Simulation summary

A substitutional Zr impurity at the Ti site (ZrTi) (next to 4 Co, 6 Ti and 4 W) in Ti4WCo3 in P4/mmm (1 in 16) was studied in HISS, where its electronic DOS in a window of about ±0.4 eV centered on the Fermi energy equals 0.567 states/eV per atom.

Within DFT (LDA), a substitutional Sb impurity at the Te site (SbTe) (site 1 of 3) in ordered In2S0.5SeTe1.5 in Cm (1 in 9) is found to have an electronic DOS in a window of about ±0.4 eV centered on the Fermi energy of 0.334 states/eV per atom.